Calculated properties

When Ag3Ga (P-6m2, No. 187) is calculated with phonons alone in r2SCAN, at 300 K, the mean free path of electrons at 300 K in r2SCAN is 19.5 nm.

When orthorhombic FeB4 is calculated with r2SCAN, with independent particles, the film's extinction coefficient k at 365 nm is 1.77 and the film's refractive index n at 365 nm is 3.30.

We ran r2SCAN on BaMnTeO6 (P312, No. 149) and found that its Debye mean of the sound speeds is 3.27 km/s, its highest sound speed in any direction is 6.54 km/s, its lowest sound speed in any direction is 2.32 km/s, its acoustic impedance of a polycrystal is 29.6 MRayl and its least lattice thermal conductivity at 300 K by Cahill's model is 0.95 W/(m K).

When HgCd2Te2Se (I-4m2) is calculated with HSE06, the calculated band gap is 0.80 eV.